Calculated properties

DFT-r2SCAN gives monoclinic lanthanum orthoniobate (+0.75% [100]/[010] shear strain) an energy relative to the unstrained cell of 0.079 meV/atom and a shear stress of 0.240 GPa.
r2SCAN+D3(BJ) predicts that As2CuO6 [P-1, #2] (-0.8% uniaxial strain parallel to [010]) has a magnetic moment of 0.1 μB per atom.